Crystal & System & Functional & Remark & Result \\
\hline
O_i near the a-ZrO$_2$/a-Al$_2$O$_3$ interface & a-Al$_2$O$_3$, 1.2 Å from interface 2, neighbours 1 Al + 1 O + 1 Zr at q = 0, 2 Al + 1 Zr at q = -2 & r2SCAN & one site in one model; a metastable level in HSE06; the same calculation in HSE06 missed its lab check & (0/-1) charge transition level above the a-ZrO$_2$ VBM 1.66 eV \\
V_O + 2 H near the a-ZrO$_2$/a-SiO$_2$ interface & 0.3 Å into the a-ZrO$_2$ from interface 1 & HISS & one site in one model; a metastable level in HSE06; the passivant doesn't stay bonded at the defect; the defect moves or rebonds away from this site; a nearby site is lower; a lower state of another sort isn't counted; an unsure charge correction; the same calculation in HSE06 missed its lab check & (+4/+3) charge transition level above the a-ZrO$_2$ VBM 4.30 eV \\